First-principles data

hybrid DFT (HSE06) run on ordered Mg₀.₅Cd₀.₂₅Zn₀.₂₅S in No. 121 finished: bulk modulus K = 63 GPa
hybrid DFT (HSE06) run on ordered Cs₁.₅Rb₀.₅AgP in No. 6 finished: bulk modulus K = 18 GPa
PET-OMAD-S (machine-learned potential) run on CsLi2TeCl in I4mm finished: bulk modulus K = 13 GPa
DFT-PBEsol run on KIn3Br4 in Cmmm finished: bulk modulus K = 20 GPa